formula & symmetry & method & remark & result \\
\hline
orthorhombic sodium thallide & #63 & r2SCAN & elastically unstable & stiffness coefficient c$_{44}$ -8.7 GPa; stiffness coefficient c$_{55}$ 6.9 GPa; stiffness coefficient c$_{66}$ 9.2 GPa \\
C8H12ClN3O & P-1 & r2SCAN+rVV10 & - & stiffness coefficient c$_{24}$ 0.6 GPa; stiffness coefficient c$_{25}$ -5.0 GPa; stiffness coefficient c$_{26}$ -1.8 GPa; stiffness coefficient c$_{34}$ 5.6 GPa; stiffness coefficient c$_{35}$ -8.4 GPa; stiffness coefficient c$_{36}$ -4.2 GPa \\
Dy2CoSi2 & C2/m & r2SCAN & - & stiffness coefficient c$_{44}$ 78.4 GPa; stiffness coefficient c$_{55}$ 62.0 GPa; stiffness coefficient c$_{66}$ 82.3 GPa; stiffness coefficient c$_{15}$ -11.7 GPa; stiffness coefficient c$_{25}$ 2.7 GPa; stiffness coefficient c$_{35}$ 0.0 GPa \\
orthorhombic Sc$_5$Ir$_6$In & #71 & r2SCAN & - & stiffness coefficient c$_{11}$ 306 GPa; stiffness coefficient c$_{12}$ 138 GPa; stiffness coefficient c$_{13}$ 111 GPa; stiffness coefficient c$_{22}$ 277 GPa; stiffness coefficient c$_{23}$ 137 GPa; stiffness coefficient c$_{33}$ 305 GPa \\